Relaxed structures from a DFT study of the aqueous cleavage of the Ge-H bond of Ge(GeH3)(SiH3)2-H (a cluster model of SiGe) by F⁻; 3 further explicit waters

They can include metastable forms and fragments. Learned potentials proposed many of the starting structures.

The reactants' complex (1 F, 2 Ge, 16 H, 3 O and 2 Si atoms, charge -1, singlet), relaxed in B3LYP-D4 in a continuum of water:
24
pbc="F F F"
Si 2.364 -0.372 -0.198
Ge 0.362 0.823 -0.717
Si 0.818 2.454 -2.404
Ge -0.517 1.96 1.258
H -0.71 -0.15 -1.255
F -1.374 -2.581 0.843
O -0.002 -3.091 -1.29
O -0.111 -1.801 2.961
O -3.301 -0.883 0.482
H 2.9 -1.058 -1.404
H 3.39 0.592 0.281
H 2.137 -1.382 0.865
H 1.865 3.394 -1.922
H 1.305 1.814 -3.655
H -0.403 3.241 -2.726
H 0.073 3.383 1.357
H -0.16 1.211 2.56
H -2.054 2.075 1.175
H -0.036 -2.274 -1.808
H -0.53 -2.883 -0.467
H 0.007 -0.847 2.848
H -0.591 -2.094 2.136
H -2.545 -1.522 0.614
H -2.886 -0.009 0.466

The products' complex (1 F, 2 Ge, 16 H, 3 O and 2 Si atoms, charge -1, singlet), relaxed in B3LYP-D4 in a continuum of water:
24
pbc="F F F"
Si 0.749 1.949 -1.134
Ge -0.141 0.149 0.145
Si -2.196 -0.789 -0.616
Ge 1.503 -1.434 0.994
H -2.055 -1.917 2.69
F 0.481 -0.944 -1.889
O -0.238 -0.356 -4.268
O 1.714 1.977 2.796
O -0.631 1.129 1.728
H 0.693 3.238 -0.388
H 2.169 1.689 -1.483
H -0.02 2.125 -2.394
H -3.319 -0.482 0.315
H -2.092 -2.267 -0.725
H -2.559 -0.239 -1.948
H 2.885 -1.189 0.346
H 1.089 -2.889 0.683
H 1.679 -1.314 2.527
H 0.037 -0.572 -3.325
H -0.484 0.58 -4.241
H 2.26 1.178 2.814
H -1.309 -1.83 2.563
H -1.054 0.541 2.372
H 0.841 1.667 2.437

A reactant or product on its own (1 F, 2 Ge, 9 H and 2 Si atoms, singlet), relaxed in B3LYP-D4 in a continuum of water:
14
pbc="F F F"
F -1.257 1.832 0.322
Ge -0.224 0.336 0.062
Si 1.694 1.222 -1.085
Si 0.192 -0.415 2.307
Ge -1.658 -1.131 -1.276
H 2.63 0.108 -1.382
H 1.265 1.864 -2.353
H 2.375 2.227 -0.228
H -1.096 -0.725 2.978
H 0.906 0.639 3.072
H 1.029 -1.64 2.249
H -0.881 -2.419 -1.605
H -2.927 -1.482 -0.478
H -2.049 -0.416 -2.583
